DFT results

NaAgCdSeS [P3m1, trigonal] was studied in GGA-PBEsol, where its cell volume per atom equals 22.3 Å³/atom.